crystal  space group  case  theory  bond length H-Ta (at the defect) [Å]
ordered Hf0.5Zr0.5O2  Pc  hydrogen–tantalum complex (H_i–Ta_Hf), polar o-phase, Hf/Zr on alternating (001) planes, q = -2, defect point group C1  RPBE at r2SCAN's lattice  1.793